Simulation summary

| crystal | space group | case | method | remark | result |
|---|---|---|---|---|---|
| exchange reaction MoBr4(g) + BCl3(g) → MoBr3Cl(g) + BBrCl2(g) | - | - | ωB97M-V//ωB97X-D3(BJ) | not checked against measurements | enthalpy of reaction at 298 K 18.2 kJ/mol; Gibbs free energy change for the reaction at 100 °C and 1 bar 8.9 kJ/mol; Gibbs free energy change for the reaction at 200 °C and 1 bar 6.2 kJ/mol; Gibbs free energy change for the reaction at 300 °C and 1 bar 3.5 kJ/mol; Gibbs free energy change for the reaction at 400 °C and 1 bar 0.7 kJ/mol |
| wet H3PO4 etch of the Si-O bond in SiH(CH3)2-OSiH3, a cluster representing a silylated oxide or low-k film | - | with 3 extra water molecules treated explicitly, 1 mol L⁻¹ etchant, direct pathway involving no adduct | ωB97M-V/SMD//B3LYP-D4 | this method missed its lab check; the change with temperature is unreliable | Gibbs free energy of activation ΔG‡ at 80 °C for the greatest climb from the reactants or any previously reached minimum 98.9 kJ/mol; log10 of the Eyring rate constant per bond (s⁻¹) at 80 °C and 1 M etchant -1.8; Gibbs free energy of activation ΔG‡ at 160 °C for the greatest climb from the reactants or any previously reached minimum 113.7 kJ/mol; log10 of the Eyring rate constant per bond (s⁻¹) at 160 °C and 1 M etchant -0.8 |
| anatase (titania) | - | Fe_Ti, spin magnetic moments of 4 and 5 μB in charge states 0 and -1, respectively | HISS | such values missed their lab check | lattice relaxation energy in charge state 0, starting from the relaxed structure of charge state -1 1.16 eV; mean number of phonons emitted (Huang–Rhys factor) on relaxing in charge state 0 from the charge -1 geometry 22; effective phonon energy ħΩ in charge state 0, along the 0/-1 configuration coordinate 47 meV; lattice relaxation energy in charge state -1, starting from the relaxed structure of charge state 0 1.31 eV; mean number of phonons emitted (Huang–Rhys factor) on relaxing in charge state -1 from the charge 0 geometry 28; effective phonon energy ħΩ in charge state -1, along the 0/-1 configuration coordinate 42 meV |
| corundum (aluminium oxide) | - | Ga_Al-Cu_i complex, charge +3, spin 1, about C1 symmetry, nucleus: Cu with 6 O at 1.90 to 1.92 Å and 1 Al at 2.28 Å, part of the defect and with the most spin | DD-PBE0 on HSE06 geometries | transition-metal guests' couplings missed their lab check; much of the isotropic part may be the PAW potential's error; the orbital term is left out, and may be large | isotropic ⁶³Cu HFCC -322 MHz |
| V on Ta's site in amorphous Ta50N32O18 | - | mean over sites | PBEsol on r²SCAN geometries | not checked against measurements; a learned potential made the glass; some hops end in hardly any well; sites were chosen for an easy hop of the host's atom | barrier to jump into a neighbouring Ta vacancy 1.33 eV |
| O vacancy near the interface of monoclinic ZrO2(001) on amorphous SiO2 | - | 3.5 Å into the amorphous SiO2 from interface 2, at a site bonded to 2 Si, Fermi level at the VBM of monoclinic ZrO2, against O2 molecules | HISS | one site in one model; a nearby site is lower; a lower state of another sort isn't counted; includes a wider rearrangement of the stack; not checked against measurements | E_form(q = +2) -0.01 eV |
| bilayer of GaSe-type Ga2SeTe (Se-Ga-Ga-Te from the bottom) in AbbA BccB stacking | - | stacking listed bottom to top, anions in uppercase | r²SCAN+rVV10 | not checked against measurements | electrostatic potential jump from the vacuum below to the vacuum above 655.9 mV; transferred electron density Δn (bottom layer → top layer) 2.03 ×10¹² cm⁻² |
| amorphous SiC:H with a hydrogen content of 42 at.% (simulation cell Si40C44H60) | - | reaction Si-CH3 + CH3OH → Si-OCH3 + CH4 of one molecule with one Si-CH3 bond, single bond site chosen for a low-lying transition state (Si–C, 1.87 Å), Si attacked with 1 H and 3 C bonded, C leaving with 3 H and 1 Si bonded at 107°, 112° and 114° to the bond | rev-vdW-DF2 on r²SCAN+rVV10 geometries | not checked against measurements; the glass is a bond-switching model | energy of the molecular precursor state relative to the gas-phase molecule plus the empty glass 0.00 eV |
| amorphous In-Zn mixed oxide with a molar In-to-Zn ratio of 1:5 | - | O atom (neighbours Zn at 1.97 Å (which has 4 O), Zn at 2.01 Å (4 O), Zn at 2.01 Å (4 O), Zn at 2.10 Å (4 O); 2.02 Å from the defect) at an O vacancy (charge +2; the missing O was bonded to 4 Zn; nearest metals Zn at 1.9 Å, Zn at 2.0 Å, Zn at 2.1 Å, Zn at 2.9 Å and Zn at 3.3 Å) | r²SCAN with a full core hole | such values missed their lab check; a learned potential made the glass | O K-edge absorption onset shift relative to the same atom without the defect 0.48 eV; O K-edge XAS spectral centroid relative to that of the same atom in the absence of the defect -0.16 eV |
| (101)-oriented alpha-cristobalite SiO2 with 4.9 Q3 Si-OH surface sites per nm² | - | band of the Si-O stretch of OH bonded to Hf and Si (one mode per cell) at the reacting site after the step Si-O-H* + HfCl4 → Si-O-HfCl3* + HCl (earlier: SiCl4 binds at O-H and loses Cl as HCl, then H2O replaces the grafted group's Cl with OH, releasing HCl (three times)), 1.6 nm² surface cell | r²SCAN+rVV10 | such values missed their lab check in r2SCAN+rVV10; the product may have lower forms | vibrational frequency in the harmonic approximation 837 1/cm |
| Ni2Al3 | P-3m1 | Cl_i, energetically most favorable site, gaseous Cl2 as the Cl reservoir | r²SCAN+rVV10 on rescaled r²SCAN geometries | not checked against measurements; the lowest interstitial has a host atom off its site, which may take a high barrier to reach; in the undisturbed crystal it would dissolve less, bind to vacancies much more strongly and perhaps move faster | solution energy without ZPE correction 1.80 eV; zero-point-corrected dissolution energy (zero-point term from r²SCAN) 1.83 eV |
| SiH3SiH2* on Co/Si-terminated CoSi(100) bearing 1.3 pre-adsorbed N,N′-diisopropylacetamidinate (iPr-amd) ligands per nm² | - | 1.56 nm² cell, iPr-amd: N,N'-diisopropylacetamidinate | rev-vdW-DF2 | - | smallest bond length between Si of the adsorbate and Co of the surface 2.28 Å; shortest bond between an Si atom of the adsorbate and an Si atom of the surface 2.75 Å; smallest bond length between H of the adsorbate and Co of the surface 1.54 Å; longest silicon-hydrogen bond length in the adsorbate 1.80 Å; internal Si-Si bond length of the adsorbate 2.41 Å |
| wurtzite ZnO with 4.17% of the anions replaced by Se | - | lowest unconstrained ferroelectric switching pathway identified for 48 f.u., Zn48O46Se2 supercell, zero external stress | r²SCAN+rVV10 | - | V/N_cation at the transition state 24.66 Å3; axial ratio c/a at the transition state 1.626; theoretical E_gap (at the transition state) 1.1 eV |
| GaAs(110) clean surface | - | reaction H2O(g) → OH* + H* (dissociative adsorption; OH goes to the Ga atom and H to the As atom) at two top atoms that face each other across a trough (bare Ga and bare As), 1.35 nm² supercell | ωB97M-V//r²SCAN+rVV10 | r2SCAN+rVV10 missed its lab check on barriers | ΔE‡ (from the adsorbed state) 1.12 eV; ΔE_TS with reactants at infinite separation as reference 0.19 eV; reverse barrier 0.35 eV |
| amorphous In-Ga-Zn-O (In:Ga:Zn = 1:1:2) | - | In atom (neighbours O at 2.07, 2.08, 2.11 and 2.12 Å; nearest metal Zn at 2.91 Å; 4.34 Å from the defect) at an O vacancy with one H 3.6 Å away (charge 0; as H on metal; the missing O was bonded to 1 In, 1 Ga and 2 Zn; the metals nearest to the vacant site are In at 2.0 Å, In at 2.0 Å, Zn at 2.1 Å, Ga at 2.6 Å and Zn at 3.3 Å) | LAK on r²SCAN geometries | not checked against measurements; a learned potential made the glass; it may ionize in a larger cell; the isotropic part lacks core polarization; this form is never the stable one in HSE06 | isotropic part of the ¹¹⁵In hyperfine tensor 130 MHz; ¹¹⁵In A-tensor principal value (smallest by absolute value) 129 MHz; middle eigenvalue of the In-115 hyperfine matrix (ordered by magnitude) 129 MHz; A_max(¹¹⁵In) (hyperfine principal value of largest magnitude) 132 MHz |
| gas-phase dissociative electron attachment e⁻ + MnCp(CO)2(NCMe) → Mn(CO)2(NCMe)⁻ + Cp | - | NCMe: acetonitrile | B2GP-PLYP-D3(BJ)//ωB97X-D3(BJ) | not checked against measurements; the double hybrid and the other functionals disagree; a ground state's spin is unsure | 0 K thermochemical threshold energy 4.22 eV |
| a single Hf adatom on bare ZrN(100) | - | - | RPBE | the same calculation in r2SCAN+rVV10 missed its lab check on barriers; the program warned about an electronic state | adatom migration barrier for hopping in the most favorable direction 0.897 eV |
| layered h-Al0.67Sc0.33N (constrained flat) doped with 2.08 cat.% Si and with C on 2.08% of the anion sites | - | cell and ions relaxed to zero stress, single Al31Sc16SiCN47 SQS cell | LDA | not checked against measurements | a-axis length 3.402 Å; c-axis length 4.245 Å |
| *SiH2 → *SiH + *H on t-MoSi2(112) (tetragonal phase, Si-terminated) | - | - | harmonic transition-state theory on RPBE//rev-vdW-DF2 | - | decadic logarithm of the forward rate coefficient in s⁻¹ at 200 °C 6.2; decadic logarithm of the forward rate coefficient in s⁻¹ at 300 °C 7.3; decadic logarithm of the forward rate coefficient in s⁻¹ at 400 °C 8.1 |
| reaction HfHCpCl2* → HfHCl2* + (Cp)* on Hf/N-terminated HfN(100) | - | - | rev-vdW-DF2 | DFT didn't follow the whole path | transition-state Hf–C bond length for the bond being broken 2.43 Å; magnitude of the imaginary vibrational wavenumber at the saddle point, slab kept rigid 89 1/cm; q_Bader(ads) at the TS -1.07 e; ZPE difference between transition state and initial state -0.10 eV |
| amorphous In-Ga-Zn-O (In:Ga:Zn = 4:1:1) | - | In atom (bonded to 5 O; 2.61 Å from the defect) at interstitial H (charge +1; as a hydroxyl; nearest metals Zn at 2.3 Å, Ga at 2.5 Å, In at 2.6 Å, In at 3.4 Å and In at 3.4 Å) | r2SCAN | such values missed their lab check, which had only other elements; a learned potential made the glass; includes a lasting rearrangement of the glass; the sign means little, as η is near 1 | quadrupole coupling constant C_Q of ¹¹⁵In -318 MHz; η (EFG) 0.92 |
| amorphous In-Ga-Zn-O (In:Ga:Zn = 5:1:6) | - | Zn atom (bonded to 4 O at 1.94 to 2.01 Å), quenched sample no. 7, free of defects | r2SCAN | such values missed their lab check; a learned potential made the glass | C_Q(⁶⁷Zn) -11.5 MHz; η (EFG) 0.88 |
| elementary step Si2H6* → SiH3SiH2* + H* on the Si termination of TaSi2(10-12) at 7.9 nm⁻² Br precoverage | - | supercell area of 1.53 nm² | optB88-vdW//rev-vdW-DF2 | not checked against measurements; the surface itself rearranges; it may split as it lands; an adsorbed state may be short-lived; the layer has a lower arrangement that the search missed; may include a further rebuilding of the surface | surface reaction energy ΔE, each adsorbate in its own cell 0.67 eV |
| gaseous MoCl5(OH) | - | name: pentachloro(hydroxo)molybdenum | binary-encounter-Bethe (BEB) theory on Hartree-Fock orbitals with an ωB97M-V threshold | not checked against measurements | electron-impact ionization rate constant (Maxwellian EEDF, T_e = 2 eV) 3e-16 m³/s |
| amorphous In-Zn mixed oxide with a molar In-to-Zn ratio of 1:3 | - | O atom (bonded to 1 In and 3 Zn; 3.14 Å from the defect) at an O vacancy with one H 2.4 Å away (charge -1; as H on metal; the missing O was bonded to 1 In and 3 Zn; the metals nearest to the vacant site are In at 1.7 Å, Zn at 1.8 Å, Zn at 2.0 Å, Zn at 2.3 Å and In at 3.3 Å) | r2SCAN | not checked against measurements; a learned potential made the glass; it may ionize in a larger cell; metals trap two of the electrons, and in HSE06 such forms are almost never as stable as charge +1; without the cell's charged background, about 0.2 eV higher per unit of positive charge; with the core hole its sign may differ | initial-state ΔBE(O 1s) vs. the O mean in the defect-free film 0.35 eV; O 1s binding energy shift without final-state effects, relative to the same atom in the absence of the defect -0.08 eV |
| bare wurtzite ZnO(10-10) | - | Cl atom (bonded to Mo) of intact adsorbed MoO2Cl2, coverage 0.75 per nm² | r²SCAN on r²SCAN+rVV10 geometries | partly dissociated, with a bond stretched by over 18%; at best metastable, as a reacted form is lower; less sure, as electrons probably drifted into a level that the hole pulls down | Q_Bader of Cl (final state, incl. core-hole charge) 0.12 e; number of electrons gained by the adsorbate on core-hole formation from Bader analysis, which overestimates the charge transfer 0.31 |
| wurtzite aluminum nitride | P63mc | Ti_Al-Zr_Al complex, charge +1, spin 1/2, about Cs symmetry, nucleus: Ti with 4 N at 1.94 to 2.07 Å, part of the defect and with the most spin | HSE06 | transition-metal guests' couplings missed their lab check; much of the isotropic part may be the PAW potential's error; the orbital term is left out, and may be large | principal value of A(⁴⁷Ti) with the smallest magnitude 14.7 MHz; intermediate-magnitude principal value of the ⁴⁷Ti hyperfine tensor 28.2 MHz; ⁴⁷Ti principal hyperfine coupling constant (largest in magnitude) 64.3 MHz; core-polarization (CP) term of the ⁴⁷Ti contact hyperfine interaction 50.3 MHz |
| ordered Mg0.125Zn0.875Se | F-43m | In_Mg, alloy with an ordered atomic arrangement | HSE06 + a hydrogenic model with r²SCAN's band mass | the host's gap may be too narrow; this method missed its lab check | trap level E_t − E_v (0/+1) 2.47 eV; trap depth E_c − E_t (0/+1) 0.02 eV |
| a-Al2O3/a-SiO2 stack | - | O vacancy (charge 0; 3.7 Å into the amorphous Al2O3 from the interface; nearest its centre are Al at 1.5 Å, Al at 1.6 Å and Al at 1.8 Å) in a stack | PBEsol on HSE06 geometries | atoms' shifts narrowly missed their lab check; one small model of the interface | initial-state Al 2p BE with the defect minus that without it, for one atom 1.5 Å from the defect center -0.05 eV; initial-state Al 2p BE with the defect minus that without it, for one atom 1.6 Å from the defect center -0.01 eV; initial-state Al 2p BE with the defect minus that without it, for one atom 1.8 Å from the defect center 0.30 eV; initial-state O 1s BE with the defect minus that without it, for one atom 2.4 Å from the defect center 0.30 eV; initial-state O 1s BE with the defect minus that without it, for one atom 2.5 Å from the defect center 0.16 eV; initial-state O 1s shift from the defect for the 3rd highest-valued of 3 atom sorts at 2.7 Å from the defect's centre, averaged over 2 atoms -0.04 eV |
| gas-phase proton-transfer reaction GeH4 + CH3CH2OH → GeH3OCH2CH3 + H2 | - | - | PW6B95-D3(BJ)//ωB97X-D3(BJ) | the same calculation in ωB97M-V missed its lab check on activation energies | ΔH‡(298 K) relative to separated reactants on the singlet surface 174.4 kJ/mol |
| amorphous Ga-Zn mixed oxide with a molar Ga-to-Zn ratio of 1:2 | - | Zn atom (bonded to 4 O at 1.91 to 2.07 Å), quenched sample no. 3, free of defects | HSE06 on r²SCAN geometries | such values missed their lab check; a learned potential made the glass; the sign means little, as η is near 1 | C_Q(⁶⁷Zn) -25.4 MHz |
| niobium disilicide | P6222 | free-standing [2-1-10] nanowire (d = 1.18 nm), 36 atoms per unit cell, composition Nb12Si24 | r2SCAN | partly reconstructed from the ideal cut; magnetic here, unlike the bulk, perhaps spuriously; functionals differ widely on its moments; its moments gain little, and may vanish with more k-points | density of states at the Fermi level 0.382 states/(eV atom) |